Calculated properties

[ωB97X-D3(BJ)] gaseous ZrCl3(NiPr2)⁺, doublet, cation of: trichloro(diisopropylamido)zirconium: E_ZPE = 5.423 eV